Calculated properties

monoclinic zirconia in P2₁/c, No. 14, Se dopant on an O site, on the O site with 3 Zr neighbours at a mean 2.09 Å, net spin 0 μB at charge +4 and 1 μB at charge +3, in a metastable form at charge +4
functional: DD-r²SCAN
remark: it has rearranged away from the named sites; one charge is never the lowest (negative U); the host also self-traps holes; such barriers missed their lab check, and real ones can be far lower
classical hole capture barrier at charge +3 from the configuration coordinate diagram: 0.02 eV
Marcus barrier for hole capture in charge state +3: 0.04 eV

wurtzite gallium nitride, F interstitial paired with a Sc dopant on a Ga site, charge 0, spin 1/2, about Cs symmetry, nucleus: Ga with 4 N at 1.94 to 1.95 Å, 4.15 Å from the atom with the most spin, mean of 2 alike
functional: PBEsol on HSE06 geometries
remark: this charge is never the stable one
CQ(⁶⁹Ga): -1.19 MHz
spin density integrated over the atom's Voronoi cell: 0.004 electrons

the reaction Si2H6* → 2 SiH3* on Ni/Si-terminated NiSi(010) (axes b < a < c)
functional: optB88-vdW//rev-vdW-DF2
remark: not checked against measurements; an adsorbate has partly split; a pose with a barely broken bond is lower
ΔEr (each adsorbed species calculated separately): -0.35 eV

the aqueous cleavage of the Si-N bond of Si(CH3)2(NH2)-NHSiH3 (a cluster model of SiCN) by two HF, 3 further explicit waters, etchant at 1 mol/L, its parts already together, associative path
functional: ωB97M-V/C-PCM//B3LYP-D4
remark: this method missed its lab check
Gibbs free energy change from the separated reactants to the product complex at 25 °C: -70.6 kJ/mol

HZO (HfZrO₄) in Pc, No. 7, Au dopant on a Hf site, net spin 0 μB at charge +1 and 1 μB at charge 0
functional: DD-r²SCAN
remark: the host also self-traps holes; such barriers missed their lab check, and real ones can be far lower
classical hole capture barrier at charge 0 from the configuration coordinate diagram: 0.01 eV
Marcus barrier for hole capture in charge state 0: 0.00 eV

amorphous HfO₂/monolayer WSe₂ stack, W atom (bonded to 1 H at 1.88 Å and 5 Se at 2.49 to 2.53 Å; bonded to the added H; 3.1 Å into the monolayer WSe2 from the other interface) at a Se vacancy with added 2 H (charge -1; spin moment 1 μB; 2.0 Å into the monolayer WSe2 from the interface) in a stack
functional: PBEsol ΔSCF on HSE06+D3(BJ) geometries
remark: atoms' shifts narrowly missed their lab check; one small model of the interface; the mean of any spin-split line
ΔEB(W 4f) relative to the same atom in the defect-free system: -0.56 eV

β-ZrF₄(100) decorated with a single ZrF₄ unit, reaction Zr(PEt3)* + PEt3(g) → Zr(PEt3)2* at the added Zr atom (originally bonded to 6 F), 1.54 nm² cell
functional: ωB97M-V//r²SCAN+rVV10
remark: not checked against measurements; a state may be metastable; crowded by its periodic images
ΔE_rxn for the ligand-uptake step: -1.24 eV

fluorinated m-HfO₂(1̄11), F areal density 18.3 × 10¹⁴ cm⁻², ligand transfer F* + B(OCH3)3 → OCH3* + BF(OCH3)2, which hands OCH3 to a top Hf atom (originally bonded to 5 F and 3 O), 1.31 nm² cell
functional: RPBE//r²SCAN+rVV10
remark: r2SCAN+rVV10 missed its lab check on barriers; a higher saddle may lie on the way; other bonds change too; the barrier may be largely the molecule's release from another site; the starting site has a lower form; the surface is metastable, as it has a lower form
barrier for the reverse step, starting from the adsorbed products: 0.01 eV